crystal	space group	case	theory	remark	result
BaAl2O4	Ama2	free holes	HSE06 + SOC	-	Seebeck coefficient S at T = 900 K and doping concentration 1e+18 cm⁻³ 772 uV/K; Seebeck coefficient S at T = 900 K and doping concentration 1e+19 cm⁻³ 574 uV/K; Seebeck coefficient S at T = 900 K and doping concentration 1e+20 cm⁻³ 377 uV/K; Seebeck coefficient S at T = 900 K and doping concentration 1e+21 cm⁻³ 193 uV/K
orthorhombic SiS2	-	conduction-band electrons	HSE06 + SOC	-	Seebeck coefficient S at T = 900 K and doping concentration 1e+18 cm⁻³ -675 uV/K; Seebeck coefficient S at T = 900 K and doping concentration 1e+19 cm⁻³ -477 uV/K; Seebeck coefficient S at T = 900 K and doping concentration 1e+20 cm⁻³ -281 uV/K; Seebeck coefficient S at T = 900 K and doping concentration 1e+21 cm⁻³ -110 uV/K
LiErS2	R-3m	electrons	r2SCAN + SOC	-	Seebeck coefficient S at T = 900 K and doping concentration 1e+18 cm⁻³ -660 uV/K; Seebeck coefficient S at T = 900 K and doping concentration 1e+19 cm⁻³ -462 uV/K; Seebeck coefficient S at T = 900 K and doping concentration 1e+20 cm⁻³ -268 uV/K; Seebeck coefficient S at T = 900 K and doping concentration 1e+21 cm⁻³ -104 uV/K
Mg4SnGe	R-3m	free holes	HSE06 + SOC	-	Seebeck coefficient S at T = 900 K and doping concentration 1e+18 cm⁻³ -78 uV/K; Seebeck coefficient S at T = 900 K and doping concentration 1e+19 cm⁻³ -32 uV/K; Seebeck coefficient S at T = 900 K and doping concentration 1e+20 cm⁻³ 168 uV/K; Seebeck coefficient S at T = 900 K and doping concentration 1e+21 cm⁻³ 91 uV/K
CaSbAsO6	P-31c	conduction-band electrons	HSE06 + SOC	-	Seebeck coefficient S at T = 900 K and doping concentration 1e+18 cm⁻³ -532 uV/K; Seebeck coefficient S at T = 900 K and doping concentration 1e+19 cm⁻³ -336 uV/K; Seebeck coefficient S at T = 900 K and doping concentration 1e+20 cm⁻³ -155 uV/K
CaNb2O6	Pbam	free holes	r2SCAN + SOC	-	Seebeck coefficient S at T = 900 K and doping concentration 1e+18 cm⁻³ 793 uV/K; Seebeck coefficient S at T = 900 K and doping concentration 1e+19 cm⁻³ 595 uV/K; Seebeck coefficient S at T = 900 K and doping concentration 1e+20 cm⁻³ 397 uV/K; Seebeck coefficient S at T = 900 K and doping concentration 1e+21 cm⁻³ 205 uV/K
Ca5(PO4)3F	P63/m	electrons	r2SCAN + SOC	-	Seebeck coefficient S at T = 900 K and doping concentration 1e+18 cm⁻³ -557 uV/K; Seebeck coefficient S at T = 900 K and doping concentration 1e+19 cm⁻³ -360 uV/K; Seebeck coefficient S at T = 900 K and doping concentration 1e+20 cm⁻³ -174 uV/K; Seebeck coefficient S at T = 900 K and doping concentration 1e+21 cm⁻³ -50 uV/K
As2Te2S	R-3m	conduction-band electrons	HSE06 + SOC	-	Seebeck coefficient S at T = 900 K and doping concentration 1e+18 cm⁻³ -414 uV/K; Seebeck coefficient S at T = 900 K and doping concentration 1e+19 cm⁻³ -350 uV/K; Seebeck coefficient S at T = 900 K and doping concentration 1e+20 cm⁻³ -208 uV/K; Seebeck coefficient S at T = 900 K and doping concentration 1e+21 cm⁻³ -123 uV/K
BiSbTe	Pnma	holes	HSE06 + SOC	-	Seebeck coefficient S at T = 900 K and doping concentration 1e+18 cm⁻³ -36 uV/K; Seebeck coefficient S at T = 900 K and doping concentration 1e+19 cm⁻³ -32 uV/K; Seebeck coefficient S at T = 900 K and doping concentration 1e+20 cm⁻³ 10 uV/K; Seebeck coefficient S at T = 900 K and doping concentration 1e+21 cm⁻³ 59 uV/K
HfZrTiPd4As4	Pm	holes	HSE06 + SOC	-	Seebeck coefficient S at T = 900 K and doping concentration 1e+18 cm⁻³ 11 uV/K; Seebeck coefficient S at T = 900 K and doping concentration 1e+19 cm⁻³ 12 uV/K; Seebeck coefficient S at T = 900 K and doping concentration 1e+20 cm⁻³ 19 uV/K; Seebeck coefficient S at T = 900 K and doping concentration 1e+21 cm⁻³ 53 uV/K
LiSrBS3	Pnma	conduction-band electrons	r2SCAN + SOC	-	Seebeck coefficient S at T = 900 K and doping concentration 1e+18 cm⁻³ -679 uV/K; Seebeck coefficient S at T = 900 K and doping concentration 1e+19 cm⁻³ -481 uV/K; Seebeck coefficient S at T = 900 K and doping concentration 1e+20 cm⁻³ -288 uV/K; Seebeck coefficient S at T = 900 K and doping concentration 1e+21 cm⁻³ -120 uV/K
K4Be3O5	C2/c	free holes	r2SCAN + SOC	The holes are so heavy that they may hop rather than move in bands, which the calculation assumes	Seebeck coefficient S at T = 900 K and doping concentration 1e+18 cm⁻³ 894 uV/K; Seebeck coefficient S at T = 900 K and doping concentration 1e+19 cm⁻³ 697 uV/K; Seebeck coefficient S at T = 900 K and doping concentration 1e+20 cm⁻³ 498 uV/K; Seebeck coefficient S at T = 900 K and doping concentration 1e+21 cm⁻³ 302 uV/K
valentinite (Sb2O3)	-	free holes	r2SCAN + SOC	-	Seebeck coefficient S at T = 900 K and doping concentration 1e+18 cm⁻³ 697 uV/K; Seebeck coefficient S at T = 900 K and doping concentration 1e+19 cm⁻³ 499 uV/K; Seebeck coefficient S at T = 900 K and doping concentration 1e+20 cm⁻³ 306 uV/K; Seebeck coefficient S at T = 900 K and doping concentration 1e+21 cm⁻³ 143 uV/K
Sr4SeS3	P4/mmm	conduction-band electrons	HSE06 + SOC	-	Seebeck coefficient S at T = 900 K and doping concentration 1e+18 cm⁻³ -633 uV/K; Seebeck coefficient S at T = 900 K and doping concentration 1e+19 cm⁻³ -435 uV/K; Seebeck coefficient S at T = 900 K and doping concentration 1e+20 cm⁻³ -242 uV/K; Seebeck coefficient S at T = 900 K and doping concentration 1e+21 cm⁻³ -81 uV/K
C2H6Ag2N12	C2/c	conduction-band electrons	HSE06 + SOC	The electrons are so heavy that they may hop rather than move in bands, which the calculation assumes	Seebeck coefficient S at T = 900 K and doping concentration 1e+18 cm⁻³ -772 uV/K; Seebeck coefficient S at T = 900 K and doping concentration 1e+19 cm⁻³ -578 uV/K; Seebeck coefficient S at T = 900 K and doping concentration 1e+20 cm⁻³ -378 uV/K; Seebeck coefficient S at T = 900 K and doping concentration 1e+21 cm⁻³ -171 uV/K
CdSeO4·H2O	P21/c	electrons	HSE06 + SOC	-	Seebeck coefficient S at T = 900 K and doping concentration 1e+18 cm⁻³ -529 uV/K; Seebeck coefficient S at T = 900 K and doping concentration 1e+19 cm⁻³ -333 uV/K; Seebeck coefficient S at T = 900 K and doping concentration 1e+20 cm⁻³ -152 uV/K
Ba2Ti7O16	R-3	electrons	r2SCAN + SOC	The electrons are so heavy that they may hop rather than move in bands, which the calculation assumes	Seebeck coefficient S at T = 900 K and doping concentration 1e+18 cm⁻³ -876 uV/K; Seebeck coefficient S at T = 900 K and doping concentration 1e+19 cm⁻³ -677 uV/K; Seebeck coefficient S at T = 900 K and doping concentration 1e+20 cm⁻³ -478 uV/K; Seebeck coefficient S at T = 900 K and doping concentration 1e+21 cm⁻³ -278 uV/K
Ba2Cd2As3	C2/m	free holes	r2SCAN + SOC	The undoped crystal's own electrons and holes change the coefficient by 10 μV/K or more up to 10¹⁹ per cm³ at 600 K and up to 10¹⁹ at 900 K, and the second set's often at heavier doping and lower temperature too. Those values, of which some even have their sign reversed, hang on the gap, and on giving electrons and holes the same relaxation time. r2SCAN usually makes a gap too narrow. HSE06 gives these bands a gap of 0.65 eV	Seebeck coefficient S at T = 900 K and doping concentration 1e+18 cm⁻³ -9 uV/K; Seebeck coefficient S at T = 900 K and doping concentration 1e+19 cm⁻³ 115 uV/K; Seebeck coefficient S at T = 900 K and doping concentration 1e+20 cm⁻³ 180 uV/K; Seebeck coefficient S at T = 900 K and doping concentration 1e+21 cm⁻³ 32 uV/K
Ca3ZnGe5O14	P321	holes	HSE06 + SOC	The holes are so heavy that they may hop rather than move in bands, which the calculation assumes	Seebeck coefficient S at T = 900 K and doping concentration 1e+18 cm⁻³ 817 uV/K; Seebeck coefficient S at T = 900 K and doping concentration 1e+19 cm⁻³ 618 uV/K; Seebeck coefficient S at T = 900 K and doping concentration 1e+20 cm⁻³ 420 uV/K; Seebeck coefficient S at T = 900 K and doping concentration 1e+21 cm⁻³ 217 uV/K
Ba3Ir(CN)3	P6_3/m	free holes	HSE06 + SOC	-	Seebeck coefficient S at T = 900 K and doping concentration 1e+18 cm⁻³ 610 uV/K; Seebeck coefficient S at T = 900 K and doping concentration 1e+19 cm⁻³ 556 uV/K; Seebeck coefficient S at T = 900 K and doping concentration 1e+20 cm⁻³ 359 uV/K; Seebeck coefficient S at T = 900 K and doping concentration 1e+21 cm⁻³ 155 uV/K
BaBi2Ta2O9	I4/mmm	free holes	r2SCAN + SOC	-	Seebeck coefficient S at T = 900 K and doping concentration 1e+18 cm⁻³ 784 uV/K; Seebeck coefficient S at T = 900 K and doping concentration 1e+19 cm⁻³ 586 uV/K; Seebeck coefficient S at T = 900 K and doping concentration 1e+20 cm⁻³ 388 uV/K; Seebeck coefficient S at T = 900 K and doping concentration 1e+21 cm⁻³ 197 uV/K
Zn5SeS4	I-4m2	conduction-band electrons	HSE06 + SOC	-	Seebeck coefficient S at T = 900 K and doping concentration 1e+18 cm⁻³ -426 uV/K; Seebeck coefficient S at T = 900 K and doping concentration 1e+19 cm⁻³ -234 uV/K; Seebeck coefficient S at T = 900 K and doping concentration 1e+20 cm⁻³ -85 uV/K
Sr3P6O6N8	P-3	free holes	HSE06 + SOC	-	Seebeck coefficient S at T = 900 K and doping concentration 1e+18 cm⁻³ 701 uV/K; Seebeck coefficient S at T = 900 K and doping concentration 1e+19 cm⁻³ 503 uV/K; Seebeck coefficient S at T = 900 K and doping concentration 1e+20 cm⁻³ 304 uV/K; Seebeck coefficient S at T = 900 K and doping concentration 1e+21 cm⁻³ 109 uV/K
TmAgSi	P-62m	holes	r2SCAN + SOC	The undoped crystal's own electrons and holes change the coefficient by 10 μV/K or more up to 10²¹ per cm³ at 300 K, up to 10²¹ at 600 K and up to 10²¹ at 900 K, and the second set's often at heavier doping and lower temperature too. Those values, of which some even have their sign reversed, hang on the overlap, and on giving electrons and holes the same relaxation time. r2SCAN can close a real gap. In the DFT code and without spin-orbit coupling, HSE06 gives these bands no gap	Seebeck coefficient S at T = 900 K and doping concentration 1e+18 cm⁻³ -7 uV/K; Seebeck coefficient S at T = 900 K and doping concentration 1e+19 cm⁻³ -6 uV/K; Seebeck coefficient S at T = 900 K and doping concentration 1e+20 cm⁻³ -1 uV/K; Seebeck coefficient S at T = 900 K and doping concentration 1e+21 cm⁻³ 49 uV/K